Computed values

When Sc₃RuGa₃Ge₂ in P6̄2m is calculated with DFT (PBEsol), the formation energy from the elements is -0.7 eV/atom.
When IrPtNi₂Al₄ in I4mm is calculated with PET-OMat-S (machine-learned potential), the formation energy from the elements is -0.8 eV/atom.
When Cu₂TiN₂ in P3̄m1 is calculated with DFT (r2SCAN), the formation energy from the elements is -0.5 eV/atom.
When RhSnTe in P2₁/c is calculated with PET-OMat-S (machine-learned potential), the formation energy from the elements is -0.5 eV/atom.
When C₁₂H₁₂Br₂Cl₂AuN₂ in P1̄ is calculated with HSE06+D3(BJ), the formation energy from the elements is -0.1 eV/atom.
We ran DFT (PBEsol) on Pb3Te2Br2 in C2/m and found that its formation energy from the elements is -0.6 eV/atom.
When Y₂ScNbO₇ in Cmcm is calculated with MACE-MPA-0 (machine-learned potential), the formation energy from the elements is -3.3 eV/atom.
We ran r2SCAN+rVV10 on C₇H₈N₄Te in P2₁ (remark: doubtful: it includes the strain energy of another functional's geometry) and found that its formation energy from the elements is 0.0 eV/atom.
We ran DFT (r2SCAN) on ScZr₃Cu₄ in I4/mmm (I4/mmm configuration, 42% heteroatomic pairs) and found that its formation energy from the elements is -0.1 eV/atom.
When Zr5Al3C in P63/mcm is calculated with BEEF-vdW (remark: doubtful: it includes the strain energy of another functional's geometry), the formation energy from the elements is -0.5 eV/atom.
When YAuOS in Cmme is calculated with SevenNet-l3i5 (machine-learned potential), the formation energy from the elements is -1.9 eV/atom.
When Ag₇Cu in Pmmm is calculated with DFT (r2SCAN), the formation energy from the elements is 0.0 eV/atom.
When BaCuZn₂ in Cmcm is calculated with vdW-DF-C09, the formation energy from the elements is -0.1 eV/atom.
We ran SevenNet-l3i5 (machine-learned potential) on CaRhS₃ in Cmcm (remark: doubtful: it relaxed to a cell whose proportions differ from the given one's by over 8%) and found that its formation energy from the elements is -0.9 eV/atom.
We ran SevenNet-0 (machine-learned potential) on Cs₂PbGe₂Te₄ in C2/m (remark: doubtful: it relaxed to a cell whose proportions differ from the given one's by over 8%) and found that its formation energy from the elements is -0.6 eV/atom.
We ran DFT (PBEsol) on AgSc₂AsSe₂ in I4̄m2 and found that its formation energy from the elements is -0.9 eV/atom.
When Pb₄SnSe₃Te₂ in R3̄m is calculated with mBEEF (remark: doubtful: it includes the strain energy of another functional's geometry), the formation energy from the elements is -0.4 eV/atom.
When Sr₃Cu₂Sn₂ in Immm is calculated with PET-MAD-S 1.6 (machine-learned potential), the formation energy from the elements is -0.5 eV/atom.
When LuTi₃C₃ in Cc is calculated with DFT (r2SCAN), the formation energy from the elements is -0.7 eV/atom.
We ran TM on Ti₂CoAl₅ in C2/m and found that its formation energy from the elements is -0.2 eV/atom.
We ran DFT (r2SCAN) on Cr₆SnP in Pm3̄ and found that its formation energy from the elements is 0.2 eV/atom.
When InBiO2 in C2/c is calculated with DFT (PBEsol), the formation energy from the elements is -1.2 eV/atom.
We ran r2SCAN+SOC on Fr₉SbAs₂ in Immm (remark: doubtful: it includes the strain energy of another functional's geometry) and found that its formation energy from the elements is -0.4 eV/atom.
When GeSe in Pmma is calculated with rev-vdW-DF2, the formation energy from the elements is -0.1 eV/atom. In experiments on GeSe (Pnma), the formation enthalpy is -50.3 kJ/mol, or -0.261 eV/atom (298.15 K, fluorine combustion calorimetry).